Calculated properties

AgReO₄ in I4₁/a, tetragonal, neutral oxygen vacancy, 24-atom cell, from the pure elements / LAK (remark: doubtful: it includes the strain energy of another functional's geometry) / ΔE_f: 4.11 eV
delta-GaSe in P63mc, neutral Ga vacancy (site 3 of 4), 48-atom cell, Ga-rich / PBE+D3(BJ) / ΔE_f: 2.58 eV
Hf₃Ti₂Se₆Te₄ in P3m1, trigonal, neutral hafnium vacancy (site 2 of 3), 45-atom cell, from the pure elements / PBE+D3(BJ) / ΔE_f: 6.71 eV
Zn₄GeSiO₈ in I4̄, tetragonal, neutral copper interstitial defect, 28-atom cell, from the pure elements / LAK (remark: doubtful: it includes the strain energy of another functional's geometry) / ΔE_f: 4.41 eV
ordered Hf₀.₂₅Ti₀.₇₅N in Cmmm, orthorhombic, neutral nitrogen vacancy (next to 1 Hf and 5 Ti), 32-atom cell, from the pure elements / PBEsol / ΔE_f: 2.92 eV
C15 MgZn₂, neutral magnesium vacancy, 24-atom cell, Mg-rich / PBE (remark: doubtful) / ΔE_f: 0.95 eV
Mg₂HgZnO₄ in P4/mmm, tetragonal, neutral oxygen vacancy (next to 2 Hg and 4 Mg), 32-atom cell, from the pure elements / PBEsol / ΔE_f: 1.33 eV
TiNbMoSi₆ in P2, monoclinic, neutral antisite niobium on the titanium sublattice, 36-atom cell, from the pure elements / PBEsol / ΔE_f: 0.18 eV
LiNbO3-type LiTaO₃, neutral antisite lithium on the tantalum sublattice, 40-atom cell, from the pure elements / PET-OMat-S+D3(BJ) (machine-learned potential) / ΔE_f: 12.47 eV
Zr2N in P42/mnm, neutral O interstitial, 24-atom cell, N-rich / MACE-MPA-0 (machine-learned potential) / ΔE_f: -4.49 eV
PtSTe in P3m1, trigonal, neutral platinum vacancy, 27-atom cell, from the pure elements / PBE+D3(BJ) / ΔE_f: 1.90 eV
CuAl2-type CrSb₂ in I4/mcm, tetragonal, neutral chromium vacancy, 24-atom cell, Cr-rich / PBE / ΔE_f: -0.24 eV
ordered Ga₀.₅Al₀.₅P in R3m, rhombohedral, neutral oxygen interstitial defect, 28-atom cell, from the pure elements / PBE / ΔE_f: -1.93 eV
ZnSiAsSb in R3m, neutral Zn interstitial, 28-atom cell, from the pure elements / optB88-vdW (remark: doubtful: it includes the strain energy of another functional's geometry) / ΔE_f: 1.86 eV
Ti₃Ta₃C₄N₂ in P4mm, tetragonal, neutral nitrogen vacancy (next to 2 Ta and 4 Ti), 48-atom cell, from the pure elements / MACE-MPA-0 (machine-learned potential) / ΔE_f: 2.22 eV
YScGaN₃ in P3m1, trigonal, neutral nitrogen vacancy (next to 3 Sc and 3 Y), 24-atom cell, from the pure elements / PBE / ΔE_f: 3.88 eV
ZnSiN₂ in R3m, rhombohedral, neutral antisite zinc on the silicon sublattice, under -1.2% of biaxial strain in the (0001) plane (on the ordered crystal's own axes), 28-atom cell, from the pure elements / PBEsol / ΔE_f: 1.89 eV
MnNiTi₂O₆ in R3, rhombohedral, neutral antisite nickel on the manganese sublattice, 40-atom cell, from the pure elements / LDA (remark: doubtful: it includes the strain energy of another functional's geometry) / ΔE_f: 1.84 eV
Cs₂CuF₆ in Fm3̄m, cubic, neutral nitrogen interstitial defect, 36-atom cell, from the pure elements / PBEsol / ΔE_f: 0.50 eV
NbSnS4 in P2/m, neutral S vacancy (next to 2 Nb and 1 Sn), 24-atom cell, from the pure elements / PBE (remark: doubtful: it includes the strain energy of another functional's geometry) / ΔE_f: 0.94 eV
HfMoCo₄ in F4̄3m, cubic, neutral antisite cobalt on the molybdenum sublattice, 24-atom cell, from the pure elements / MACE-MPA-0 (machine-learned potential) / ΔE_f: -0.08 eV
Sn₄GeS₃Te₂ in Cm, monoclinic, neutral tin vacancy (site 3 of 4), 30-atom cell, from the pure elements / PBEsol / ΔE_f: 0.67 eV
In₃Al₂P₂As₃ in Cm, monoclinic, neutral antisite indium on the phosphorus sublattice (next to 1 Al and 3 In), 30-atom cell, from the pure elements / MACE-MPA-0 (machine-learned potential) / ΔE_f: 2.23 eV
TaW6Mo in R-3m, neutral Mo vacancy, 32-atom cell, from the pure elements / PBEsol / ΔE_f: 4.17 eV